cubic magnesium telluride in Pm$\bar{3}$n, (2 1 1)-oriented surface by r2SCAN+rVV10 → surface energy γ 0.28 J/m2
B1 aluminum nitride by r2SCAN meta-GGA → volumetric mass density 4.14 g/cm³, energy above the lowest-energy combination of other phases 169 meV per atom, cohesive energy (E$_{coh}$) 5.65 eV/atom; vs measured: AlN (P63mc): cohesive energy 5.76 eV per atom (heats of formation); AlN (hexagonal, P63mc): density 3.2 g/cm³
orthorhombic V$_5$O$_8$ (vanadium oxide) in Pbca by r2SCAN+U → volumetric mass density 4.94 g/cm³, energy above the lowest-energy combination of other phases 39 meV per atom, total DOS at the Fermi energy 0.05 per eV per atom
rhombohedral BiSbF in R$\bar{3}$m by r2SCAN+rVV10 → cell volume per atom 25.9 Å³ per atom
monoclinic In$_2$SnO$_5$ (indium tin oxide) in C2/c, no spin by r2SCAN meta-GGA → volumetric mass density 6.91 g/cm³, cohesive energy (E$_{coh}$) 4.60 eV/atom
cubic CaFe$_8$As$_{24}$ (calcium iron arsenide) in Pm$\bar{3}$, (1 1 0)-oriented surface by r2SCAN meta-GGA → work function φ 4.65 eV
CuCr4VS8 in P3m1 by r2SCAN meta-GGA → volumetric mass density 3.99 g/cm³, energy above the lowest-energy combination of other phases 48 meV per atom, cohesive energy (E$_{coh}$) 4.27 eV/atom
orthorhombic FeNiSbAs in Pmn2$_1$, double counting: fixed, bands: r2scan, kelvin: 600 by r2SCAN+DMFT at 600 K with a fixed double counting → magnetic-ion character at the poorer band edge in DMFT, set to 0 if gapless or if a wide band determines the gap 0.00 %